We ran revTPSS on ordered Zr0.5Ti0.5FeIrAl in P-4m2 and found that its hole effective mass (harmonic mean over directions) is 0.286 m_0.
When ordered Hf0.5Ti0.5GeO4 in I-4 (+0.8% (001) biaxial strain) is calculated with GGA-PBEsol, the calculated direct band gap is 2.592 eV.